Computed values

- gas-phase reaction Ni(CO)3(OH2) → Ni(CO)3 + H2O: CCSD(T)//PBE0-D3(BJ) bond strength as the dissociation enthalpy at T = 298 K 27.3 kJ mol⁻¹
- the gas-phase reaction Hf(NHiPr)(NMe2)3 → Hf(NMe2)3 + NHiPr: r2SCAN-D4//PBE0-D3(BJ) (remark: not checked against measurements) bond strength as the dissociation enthalpy at T = 298 K 395.3 kJ mol⁻¹
- gas-phase reaction MoO(OEt)4 → MoO(OEt)3 + OEt: PBE0-D3(BJ) (remark: not checked against measurements) bond strength as the dissociation enthalpy at T = 298 K 258.6 kJ mol⁻¹, ΔS(298 K, 1 bar) for the reaction 223 J/(mol K)
- gas-phase reaction Zn(SiH3)2 → Zn(SiH3) + SiH3: ωB97M(2)//PBE0-D3(BJ) bond strength as the dissociation enthalpy at T = 298 K 280.5 kJ mol⁻¹